{"compound": "wurtzite zinc telluride", "space_group": "P6₃mc, no. 186", "system": "substitutional tin impurity at the tellurium site, on 1 of 18 sublattice sites", "method": "r2SCAN", "remark": "doubtful", "ΔE_sub [eV]": 3.01}
{"compound": "PdCo₂Ge₂", "space_group": "P4/mbm, no. 127", "method": "r2SCAN", "calculated energy band gap [eV]": 0.00}
{"compound": "Ti₂ZnN MAX phase", "system": "substitutional iridium impurity at the zinc site, on 1 of 8 sublattice sites", "method": "r2SCAN", "ΔE_sub [eV]": -0.50}
{"compound": "Ta₆WMo", "space_group": "I4/mmm, no. 139", "method": "PBEsol", "lowest Γ-point phonon frequency excluding acoustic modes (imaginary reported as negative) [cm^-1]": 103.5}
{"compound": "RbLiPdF₆", "space_group": "P312, no. 149", "method": "PBEsol", "bulk modulus B_0 [GPa]": 27}
{"compound": "CrRh2", "space_group": "Cmcm", "method": "SevenNet-0 (machine-learned potential)", "remark": "doubtful: it relaxed to a cell whose proportions differ from the given one's by over 8%", "E_form [eV/atom]": -0.10}
{"compound": "HfMoSb₄", "space_group": "Cm, no. 8", "method": "HSE06", "remark": "doubtful: it includes the strain energy of another functional's geometry", "E_form [eV/atom]": -0.29}
{"compound": "Ba₂Au₃CuAs₄", "space_group": "C222, no. 21", "method": "HSE06", "average DOS within approximately ±0.4 eV of the Fermi level [states/eV per atom]": 0.300}
{"compound": "Rb₂TeN₂", "space_group": "C2/c, no. 15", "system": "neutral missing tellurium atom, cell size N_atoms = 30", "method": "PBEsol", "remark": "doubtful: the cell isn't fully relaxed", "net spin magnetic moment per cell [μ_B]": 0.030, "max. atomic spin moment m_s [μ_B]": 0.040}
{"compound": "HfZr2Ti2N5", "space_group": "Immm", "method": "r²SCAN+SOC", "calculated energy band gap [eV]": 0.00}
{"compound": "Mn", "space_group": "P63/mmc", "system": "(0001) surface, 5.9 Å film", "method": "r2SCAN", "average DOS within approximately ±0.2 eV of the Fermi level [states/eV per atom]": 1.618}
{"compound": "Sr₂Rh₄BiSb₃", "space_group": "C222, no. 21", "method": "SG4", "average DOS within approximately ±0.4 eV of the Fermi level [states/eV per atom]": 0.668}